compound, symmetry, functional, remark, shear modulus (Hill average) [GPa], Young's modulus (Hill average) [GPa], Poisson's ratio (Hill average), longitudinal speed of sound in a polycrystal [km/s], transverse speed of sound in a polycrystal [km/s], elastic Debye temperature [K]
Na3SbTe4, Cmmm, PET-MAD-S 1.6 (machine-learned potential), doubtful: it relaxed to a cell whose proportions differ from the given one's by over 8%, 15.10, 39.17, 0.297, 3.260, 1.751, 188.3
In1 S4 Sb1, P1̄, SevenNet-l3i5 (machine-learned potential), -, 6.41, 16.50, 0.288, 2.300, 1.256, 142.9